First-principles data

K2AuAs in Cmcm; DFT-PBEsol; Debye temperature from elastic wave velocities 160.1 K
NbTaCr in Imma; DFT-PBEsol; Debye temperature from elastic wave velocities 348.7 K
Ba3Zn2P4 in C2/m; DFT-HSE06; Debye temperature from elastic wave velocities 287.7 K
SnGe2C in R3m; DFT-PBEsol; Debye temperature from elastic wave velocities 378.6 K
ordered GeTe0.25Se1.75 in P3m1; DFT-PBEsol; Debye temperature from elastic wave velocities 167.3 K
HgZnS2 in P3m1; DFT-PBEsol; Debye temperature from elastic wave velocities 226.4 K
Ta2VCo3 in R-3m; DFT-PBEsol; Debye temperature from elastic wave velocities 448.9 K
TaNbSn in I4mm; DFT-PBEsol; Debye temperature from elastic wave velocities 344.7 K
LiLa2CuO2Se2 in P-4m2; DFT-PBEsol; Debye temperature from elastic wave velocities 333.5 K
ordered Mg0.2Zn0.8Se in I-4; DFT (LDA); Debye temperature from elastic wave velocities 256.8 K
Ti3Au2NiInAl2 in Amm2; DFT-PBEsol; Debye temperature from elastic wave velocities 330.8 K
CaSr2As2 in P-3m1; DFT-PBEsol; Debye temperature from elastic wave velocities 218.2 K
GaAlNP in R3m; DFT-PBEsol; Debye temperature from elastic wave velocities 506.6 K
Ti2AgCu in P4mm; DFT-PBEsol; Debye temperature from elastic wave velocities 393.5 K
RuCu3 in I4/mmm; DFT-PBEsol; Debye temperature from elastic wave velocities 384.1 K
NaLa2TaS3O3 in Pc; MACE-MPA-0+D3(BJ) (machine-learned potential); Debye temperature from elastic wave velocities 290.7 K